First-principles data

When ordered Cs$_{0.5}$K$_{0.5}$Au (No. 38) is calculated with r2SCAN, the density of states effective mass for electrons is 0.76 m0, the conduction-band effective DOS at room temperature is 1.7e+19 cm^-3, the energy separation between the two lowest conduction bands is 1.48 eV, the effective mass of a hole (m*$_{h}$) is 0.41 m0, the density of states effective mass of holes is 0.62 m0 and the VB effective density of states at room temperature is 1.2e+19 cm^-3. We ran r2SCAN on SrCrZr$_{2}$N$_{4}$ (No. 63) and found that its V/N is 13.1 Å^3/atom. We ran r2SCAN on CrMnCo$_{2}$ (No. 123) and found that its Cr-site V$_{zz}$ is -1.15 ×10²¹ V/m², its Cr-site field-gradient asymmetry parameter is 0.00, its Cr quadrupolar coupling magnitude is 4.16 MHz, its highest zero-field quadrupole resonance frequency of the Cr nuclei is 2.08 MHz, its Mn-site V$_{zz}$ is -0.91 ×10²¹ V/m² and its Mn-site field-gradient asymmetry parameter is 0.00. We ran HSE06 on SnP$_{2}$ (No. 205) and found that its calculated bandgap energy is 0.00 eV.